Task: estimate the r2SCAN result for a (-111)-oriented surface of PrFeGe2 in No. 2.
Answer: surface formation energy 0.93 J/m²

Q: What does r2SCAN give for a (112)-oriented surface of TbS2 in No. 14 (remark: may be polar)?
A: The surface formation energy is 0.70 J/m².

Task: estimate the r2SCAN result for a (011)-oriented surface of Be11PtSe12 in No. 53 (remark: perhaps lowered by a distortion).
Answer: surface formation energy 0.30 J/m²

Q: What does r2SCAN give for a (111)-oriented surface of Zr2O3Se in No. 4?
A: The surface formation energy is 0.77 J/m².

Q: What does r2SCAN give for the (0001) surface of RhPt5 in P-3m1 (another cut)?
A: The surface formation energy is 1.57 J/m².

Task: estimate the r2SCAN result for a (010)-oriented surface of MgHfGe3O9 in No. 2 (remark: may be polar).
Answer: surface formation energy 1.76 J/m²

Q: What does r²SCAN+rVV10 give for a (001)-oriented surface of HgZn6BeTe8 in No. 111?
A: The surface formation energy is 0.48 J/m².

Q: What does r2SCAN give for a (210)-oriented surface of ordered Cd0.5Zn0.5Te in No. 115?
A: The surface formation energy is 0.37 J/m².

Q: What does r2SCAN give for a (1-12)-oriented surface of SrCaYTaO6 in No. 2?
A: The surface formation energy is 1.23 J/m².

Q: What does r²SCAN+U+rVV10 give for the (10-1) surface of Cu2V4O11 in C2/m?
A: The surface formation energy is 0.51 J/m².

Task: estimate the r²SCAN+rVV10 result for a (401)-oriented surface of monoclinic Gd2O3 in No. 12.
Answer: surface formation energy 1.17 J/m²

Q: What does r2SCAN give for a (310)-oriented surface of KBa7Sc4Nb4O24 in No. 215?
A: The surface formation energy is 1.26 J/m².